DFT results

the protonolysis reaction Ta(CH3)3Cl2(g) + HCOOH(g) → Ta(HCOO)(CH3)3Cl(g) + HCl(g) was studied in PBE0-D3(BJ)//ωB97X-D3(BJ) (remark: the same calculation in ωB97M-V missed its lab check on activation energies; the saddle lies below the separated products), where its Δ‡H at 298 K (singlet PES, referenced to separated reactants) equals -2.0 kJ/mol.